Task: estimate the r2SCAN result for ordered Sn0.25Ge0.5Si0.25 (I-42d).
Answer: volume 24.6 Å³/atom